Calculated properties

| Compound | Symmetry | Method | Heat of formation [eV/atom] |
|---|---|---|---|
| Ta2WMo2O14 | P1 | r2SCAN+rVV10 | -2.5 |
| W3Ge | Cmcm | r2SCAN | 0.2 |
| Tl2Cu2Nb3 | P2/m | r2SCAN | 0.1 |
| Ti4Sr4Ge5O22 | P2_1/c | HSE06 | -2.6 |
| Al7MgSb8 | F-43m | r2SCAN | -0.2 |
| FeNiSr4Ge2O12 | P4/mmm | r2SCAN | -2.2 |
| MoGeSi | Pnma | r2SCAN | -0.3 |
| Sc11ZnN12 | Cmmm | PBEsol | -1.8 |
| Bi3AsTe6 | R3m | HSE06+D3 | -0.2 |
| NbTi3LaN5 | Pmmn | r2SCAN | -1.6 |
| BeCu15B16PSe31 | P1 | PBEsol | -0.1 |
| Nb9Rb4O16 | C2/m | r2SCAN | -2.5 |